Simulation summary

| compound | space group | case | functional | result |
|---|---|---|---|---|
| RhNb2Ta3 | No. 123 | +1.5% biaxial strain in the (001) plane | r2SCAN | average volume per atom 18 Å3/atom |
| CuNi5 | No. 187 | - | PBEsol | net magnetization 0.5 μB per atom |